DFT results

Compound; Symmetry; Theory; Incompressibility [GPa]
Zn2HgGe3As6; C2; GGA-PBEsol; 65
tetragonal AuCuCs₂I₆; I4/mmm; GGA-PBEsol; 14
tetragonal SnAlLiS₄; I4̄; SevenNet-l3i5 (machine-learned potential); 25
monoclinic CdZn₂Pd₃Mg₃Ba₃; Cm; GGA-PBEsol; 39